Simulation summary

Formula & Symmetry & Case & Functional & Remark & Result \\
\hline
short-circuited Pd/PbTiO3/Pd heterostructure (tetragonal P4mm film, all layers (001)-oriented) & - & 16 cation planes thick, ending in TiO2 below and PbO above, fcc Pd strained to fit the film, abrupt single-domain model, polarized toward the top interface & PBEsol on r2SCAN+rVV10 geometries & the same calculation in HSE06 missed its lab check & electron barrier height for polarization directed away from the interface 0.95 eV; electron Schottky barrier height with polarization pointing toward the interface 0.52 eV; hole Schottky barrier height with polarization pointing away from the interface 0.73 eV; depth of the valence-band maximum below the electrode Fermi level (P toward the interface) 1.16 eV \\
Ni(iPr-amd)2 adsorbed on Al/Ni-terminated NiAl(110) precovered with 2.4 CH3 per nm² & - & 1.64 nm² cell, iPr-amd: N,N'-diisopropylacetamidinate & RPBE//rev-vdW-DF2 & the same calculation in rev-vdW-DF2 missed its lab check on clean surfaces & surface binding energy of the adsorbate, Eb (negative if bound) 1.62 eV \\
a-InGaZnO4 (cooling rate 270 K/ps) & - & Zn atom (bonded to 4 O at 1.90 to 2.17 Å), defect-free, melt-quenched sample 7 & DFT (r2SCAN) & such values missed their lab check; a learned potential made the glass & ⁶⁷Zn NQCC (C_Q) 31.0 MHz; EFG tensor asymmetry 0.73 \\
diamond cubic silicon & Fd-3m, No. 227 & C on a lattice site, energetically preferred configuration in each charge state & DD-r2SCAN & - & relaxation volume ΔV_rel of the 0 charge state -25.2 Å^3; formation energy sensitivity to equibiaxial tensile strain in the (001) plane for the defect with charge 0, ∂E_form/∂ε 197 meV/%; strain derivative of the defect formation energy under uniaxial tension along [110], charge state 0 92 meV/% \\
amorphous Al2O3 with 7.2 OH/nm² & - & reaction C5HF6O2* + H* → Hhfac at a full inhibitor layer of hexafluoroacetylacetone (enol) (bound by Hhfac + OH* → C5HO2F6* + H2O; 2.7 per nm²), 1.11 nm² surface unit cell & ωB97M-V//r2SCAN+rVV10 & r2SCAN+rVV10 missed its lab check on layers' densities and losses; one patch of a glass that a learned potential made; the slab has a lower form & activation energy Ea 1.19 eV; ΔE_rxn (adsorbed products) 1.07 eV; ΔE_rxn to the separated products 2.05 eV; energy required to desorb the gaseous product 0.98 eV \\
non-crystalline SiO2 with 1 mol of OH per 6 mol of Si (simulation cell Si36O75H6) & - & one H2O molecule, deepest energy well in a single cell, centered 2.41 Å from the closest atom of the undisturbed matrix, with a closest contact of 1.65 Å between O and H & PBE0-D3(BJ) on r2SCAN+rVV10 geometries & not checked against measurements; the glass is a bond-switching model & insertion energy (from the gas phase, negative when bound) -0.76 eV \\
the aqueous oxidation of the Ge-Si bond of Ge(SiH3)(OH)2-SiH3 (a cluster model of SiGe) by H2O2 with NH3 & - & 3 further explicit waters, etchant at 1 mol/L, its parts already together, multistep oxidation & r2SCAN-D4/SMD//B3LYP-D4 & this method missed its lab check & ΔGRC relative to isolated reactants (T = 25 °C) 13.3 kJ/mol; free energy of TS1 (Si–O formation with H transfer) relative to the isolated reactants at 25 °C 32.5 kJ/mol; Gibbs energy at 25 °C of intermediate 1 (bond not yet cleaved) with respect to the infinitely separated reactants 19.2 kJ/mol; ΔG_TS2 relative to the free reactants (Ge-Si breaking, T = 25 °C) 34.5 kJ/mol; free energy of INT2 (bond broken, no replacement group bound) with respect to the isolated reactants at 25 °C 16.7 kJ/mol; Gibbs energy of the third transition state relative to the separated reactants (Ge-O forms, Si-O forms and O-O breaks, 25 °C) 38.7 kJ/mol \\
Hf0.5Zr0.5O2:Gd,Ge (antipolar Pbca, Gd = 6.25% of cations, Ge = 3.12% of cations, compensating V_O = 1.56% of O sites) & - & σ = 0, single SQS configuration, Zr15Hf14Gd2GeO63 & DFT (LDA) & not checked against measurements & energy relative to the polar orthorhombic Pca2_1 phase -9.0 meV per formula unit \\
reactant-side complex (gas-phase protolysis, Al(CH3)2Cl + N2H4 → Al(NH2NH)(CH3)2 + HCl) & - & total electron spin 0 & ωB97X-D3(BJ) & - & entropy change from the isolated reactants at 298 K and 1 bar -162.7 J/(mol K); net Hirshfeld charge on the first reactant moiety -0.29 e \\
dissociation of adsorbed SiHBr3 into adsorbed SiBr3 and H on Mo(321) & - & - & r2SCAN+rVV10//rev-vdW-DF2 & the same calculation in rev-vdW-DF2 missed its lab check; it probably has a faster way to split; only an estimate, as no saddle converged; a reactant or product has no intact minimum & Ea,app (from the gas-phase reactant) -1.16 eV \\
polar orthorhombic (Pca21) ZrO2 with Ce on 3.12% of the cation sites & - & stress-free, one quasi-random Zr31CeO64 cell, uniform polarization reversal with oxygen crossing the cation planes, through Pbcm & DFT (r2SCAN) & not checked against measurements & ferroelectric switching energy barrier 141.8 meV per formula unit; energy offset of the reversed-polarization state from the starting state, without dopant migration -0.1 meV per formula unit; Psp (half the switching charge along c) 68.7 μC/cm² \\
Ru(0001) with an adatom & - & added Ru atom (originally bonded to 3 Ru) carrying 2 Cl and 3 CO, 1.57 nm² cell & r2SCAN+rVV10 & a ligand lies nearer to the terrace than to the adatom; a state may be metastable; its electronic state is in doubt & atomic charge of Ru from Bader analysis 0.66 e; summed ligand Bader charge -1.91 e; displacement of the Ru atom toward the vacuum 0.46 Å; shortest Ru–surface bond length 2.63 Å; remaining back-bond count of the Ru atom to the surface 3 \\